Simulation summary

[r²SCAN+U] Mn₃O₄H₂ (space group #199): maximum local magnetic moment = 3.99 Bohr magnetons, μ0M = 0.00 T, energy gain of the FM state over the most stable alternative spin configuration = -89 meV per magnetic atom
[r²SCAN+U+rVV10] CuCoO₅As (space group #2): maximum local magnetic moment = 2.61 Bohr magnetons
[r2SCAN] Co₉MnZrTm₅Si₂ (space group #160) (remark: 4f moments left out; the magnetic order is undecided): maximum local magnetic moment = 3.08 Bohr magnetons, μ0M = 0.00 T, magnitude of the spin polarization at the Fermi level = 0.00 %, energy gain of the FM state over the most stable alternative spin configuration = -3 meV per magnetic atom
[r2SCAN] AlTi₂Ho (space group #65) (remark: 4f moments left out; the magnetic order is undecided): maximum local magnetic moment = 0.59 Bohr magnetons, μ0M = 0.04 T, magnitude of the spin polarization at the Fermi level = 0.00 %
[r²SCAN+rVV10] Fe2RuPdP4 (space group Pm): maximum local magnetic moment = 0.46 Bohr magnetons, μ0M = 0.00 T, magnitude of the spin polarization at the Fermi level = 0.00 %, energy gain of the FM state over the most stable alternative spin configuration = -54 meV per magnetic atom
[r²SCAN+U+rVV10] Fe3O3(OH)3·H2O (space group P21): maximum local magnetic moment = 3.93 Bohr magnetons, μ0M = 0.00 T, energy gain of the FM state over the most stable alternative spin configuration = -174 meV per magnetic atom
[r2SCAN] VHfCuO₅ (space group #2): maximum local magnetic moment = 0.58 Bohr magnetons, μ0M = 0.00 T
[r²SCAN+U] Ni₃ZnO₄ (space group #65): maximum local magnetic moment = 1.69 Bohr magnetons, μ0M = 0.31 T, energy gain of the FM state over the most stable alternative spin configuration = -70 meV per magnetic atom